Computed values

crystal  symmetry  system  theory  remark  result
H-transfer step from adsorbed N2H4 to the Mo(111) surface, N2H4* → NH2NH* + H*  -  -  optB88-vdW//rev-vdW-DF2  the same calculation in rev-vdW-DF2 missed its lab check  activation barrier from the adsorbed reactant 0.50 eV; energy of the transition state relative to the gas-phase reactant -0.96 eV
single gas-phase pair of neutral K and Kr atoms  -  lowest state found, E(AB) − E(A) − E(B)  scalar-relativistic Hartree-Fock  not checked against measurements  interaction energy (0.6 Å apart) 738.1 eV; interaction energy (0.7 Å apart) 465.8 eV; interaction energy (0.8 Å apart) 311.1 eV; interaction energy (0.9 Å apart) 212.1 eV; interaction energy (1 Å apart) 145.0 eV; interaction energy (1.1 Å apart) 101.2 eV
oxygen vacancy (V_O) in the vicinity of the Si4O5N2/Si(001) interface  -  at a depth of 4.3 Å in amorphous Si4O5N2 from interface 1, 2-fold coordinated by Si  hybrid DFT (HSE06)  one site in one model; one charge is only metastable; this method missed its lab check; includes rebonding  mass-weighted displacement ΔQ between the charge states (+1/0) 10.1 amu^½ Å
titanium trialuminide (Al3Ti)  I4/mmm  missing aluminum atom, Al3Ti-type structure  PBEsol + transition-state theory with r2SCAN vibrations  the same calculation in r2SCAN missed its lab check on diffusion in compounds  log10 of the defect's own diffusion coefficient in cm²/s at 300 °C (along c) -11.9